First-principles data

Formula; Space group; Method; Result
TcK2CsO4; I-42m; r2SCAN; "electron density of states mass 1.9 m_e; effective density of conduction states at 300 K 6.4e+19 per cm³; distance to the next conduction band of its spin 0.21 eV; hole mass 32 m_e; hole density of states mass 16 m_e; effective density of valence states at 300 K 1.6e+21 per cm³"
C12H8CdI2N2; C2/c; r²SCAN+rVV10; "electron density of states mass 2.6 m_e; effective density of conduction states at 300 K 1.1e+20 per cm³; distance to the next conduction band 0.19 eV; hole mass 3.2 m_e; hole density of states mass 7.0 m_e; effective density of valence states at 300 K 4.7e+20 per cm³"